Calculated properties

Formula, Symmetry, Functional, Re(ε) at 633 nm, ε″(633 nm)
La₄Bi₄O₃S₈F, "I4̄2m, No. 121", r2SCAN+rVV10, 9.8, 8.5
TmMo6S8, R-3, DFT (r2SCAN), 23, 13